According to r2SCAN meta-GGA, a tin dopant on a gallium site (Sn_Ga) in Ga2Fe6B in P31m (1 of 6 replaced) has a lattice constant a of 6.481 angstrom, a lattice constant c of 2.937 angstrom, an average bond length at the dopant site (9 nearest neighbors) of 2.612 angstrom and a relative variation of the volume per atom of 2.295 %.